r²SCAN+rVV10 predicts that Y2MnS4 [Cmc21, No. 36] (remark: not the ground state) has a highest spin magnetic moment among all atomic sites of 4.455 μB. HSE06 gives a (100)-oriented CaNiPN surface [P4/nmm, No. 129] (10.9-Å-thick slab) a DOS near EF (about ±0.2 eV) of 0.258 states/eV per atom. PBEsol gives Al incorporated on the Ni sublattice in MnFeCoNi [I-4m2, No. 119] (Al doping level: 12.5%) an a-axis length of 3.469 Å, a c of 6.966 Å, an average distance from the dopant site to its 12 nearest neighbors of 2.495 Å and a relative change in volume per atom of 1.160 %. GW (G₀W₀@r²SCAN) predicts that Ir incorporated on the As sublattice in BaNi2As2O8 [R-3, No. 148] (1 in every 8 substituted) has a calculated largest gap near EF of 2.764 eV and a calculated HOMO-LUMO gap of 2.764 eV.